r²SCAN+rVV10 predicts that ClEuI (Pnma, orthorhombic) has a magnetic moment per atom of 2.33 Bohr magnetons per atom.